Calculated properties

Calculations on a-In-Ga-O (In:Ga = 3:1) containing an H_i defect (180-atom model no. 4, EF = E_CBM, chemical potential from ½H2) with HISS (remark: a learned potential made the glass; the activation energy is too high, to judge by measurements; the highest saddle's energy is only estimated) yield an E_f + Em (lowest formation energy, long-range migration barrier), q = +1 of 0.25 eV.
With transition-state theory on r2SCAN+rVV10, we obtain for the reaction Ru(tmm)(CO)3 → Ru(tmm)(CO)2* + CO (Ru(tmm)(CO)3 = tricarbonyl(trimethylenemethane)ruthenium) at a full inhibitor layer of (dimethylamino)trimethylsilane (bound by SiMe3(NMe2) + H* → SiC3H9* + C2H7N; 2.5 per nm²) on disordered RuO2 layer on Ru(0001), with 3.8 OH per nm² (a model of ruthenium's native oxide) (1.57 nm² cell, gas at 10 Pa) (remark: not checked against measurements; a surface atom is drawn up, over an unknown barrier; from a constrained structure, not a true saddle; one patch of a glass that a learned potential made; the true top may be higher; with estimated vibrations) a log10(r_net / s⁻¹) per site at 150 °C, competing reactions neglected of -20.1, a log10(r_net / s⁻¹) per site at 250 °C, competing reactions neglected of -16.5 and a log10(r_net / s⁻¹) per site at 350 °C, competing reactions neglected of -14.0.
Calculations on the reaction WF3(NH2)(g) + e⁻ → WF3⁺(g) + NH2⁻(g) + e⁻ with CCSD(T)//ωB97X-D3(BJ) (remark: not checked against measurements; a ground state's spin is unsure) yield a thermochemical reaction threshold ΔE(0 K) of 11.60 eV.
With ωB97M-V//ωB97X-D3(BJ), we obtain for WO(OH)⁺ → W(OH)⁺ + O (gas phase) (remark: not checked against measurements) a dissociation energy at 0 K of 6.84 eV.
With rev-vdW-DF2, we obtain for CH3NC(CH3)NCH(ads) on CoAl(110) with Al/Co termination a closest C(ads)–Co(surf) contact of 1.90 Å, a closest C(ads)–Al(surf) contact of 2.40 Å, a closest N(ads)–Co(surf) contact of 1.96 Å, a closest N(ads)–Al(surf) contact of 2.02 Å, a length of the longest C-N bond within the adsorbed species of 1.46 Å and a d_C–C of the adsorbed species of 1.49 Å.
Calculations on Al13 Rh4 (space group No. 12) with rev-vdW-DF2 yield a formation enthalpy at 298 K including harmonic vibrational contributions of -0.599 eV atom⁻¹.
Calculations on the reaction In(acac)2* + F* + Sn(acac)2(g) → In(acac)3* + SnF(acac)(g) at a top In atom (originally bonded to 6 F) on InF3(01-12) (simulation cell with a 1.17 nm² cross-section parallel to the surface) with HSE06-D3(BJ)//r2SCAN+rVV10 (remark: not checked against measurements; a state may be metastable; crowded by its periodic images) yield a reaction energy of ligand uptake of 0.91 eV.
With HSE06 ΔSCF on r2SCAN+rVV10 geometries, we obtain for a surface O atom (bonded to Si, and to In of the adsorbate; 0.3 Å below the adsorbate-free surface's top heavy atom) beside the adsorbed product of the step O-InMe2* + H2O → O-InMe(OH)* + CH4 (earlier: InMe3 binds at O-H and loses Me as CH4) on hydroxylated α-cristobalite SiO2(101) (single silanols, 4.9 OH/nm²) (coverage = 0.61/nm2) (remark: its lab check passed, but had no case like this; the product may have lower forms) an O 1s core-level binding energy (CLBE, from the surface's pre-adsorption vacuum level, aligned to one measured peak) of 536.29 eV and an O 1s relative binding energy (substrate line set to zero) of -1.67 eV.
Calculations on a vacancy of S beside a vacancy of S across the layer in free-standing monolayer 1T-HfS2 with DFT-HSE06 (remark: a shallow level, mostly set by the cell's size; depends on the cell's size; such values missed their lab check) yield a (2+/+) double donor level above the valence band of 1.57 eV, a (2+/+) double donor level below the conduction band of 0.61 eV, a charge-state transition energy E(+2/+1) on the absolute vacuum scale of -5.49 eV, a (+/0) donor level above the valence band of 1.91 eV, a (+/0) donor level below the conduction band of 0.27 eV and a charge-state transition energy E(+1/0) on the absolute vacuum scale of -5.14 eV.
Calculations on monoclinic (P21/c) Hf0.5Zr0.5O2 where Gd and Ce occupy 6.25% and 3.12% of the cation sites and compensating vacancies occupy 1.56% of the O sites (σ = 0, single SQS configuration, Zr15Hf14Gd2CeO63) with HSE06 on r2SCAN+rVV10 geometries (remark: not checked against measurements; 4f levels left out) yield a calculated band-gap energy (counting any defect levels) of 3.8 eV.
With B2GP-PLYP-D3(BJ)//ωB97X-D3(BJ), we obtain for the gas-phase dissociative ionization e⁻ + GeMeI2 → GeI2⁺ + CH3 + 2 e⁻ (remark: not checked against measurements) a thermochemical reaction threshold ΔE(0 K) of 10.26 eV.
Calculations on the band of the O-H stretch of hydrogen-bonded OH bonded to two Al (the 3rd highest in wavenumber of 3 such; one mode per cell) at the reacting site after the step O-H* + SiMe3Cl → O-SiMe3* + HCl on hydroxylated α-Al2O3(0001), with 15.3 bridging OH per nm² (1.4 nm² cell) with r2SCAN+rVV10 (remark: such values missed their lab check in r2SCAN+rVV10; the product may have lower forms; rough for a hydrogen-bonded group) yield an anharmonic wavenumber estimated from a Morse potential of 3519 cm⁻¹.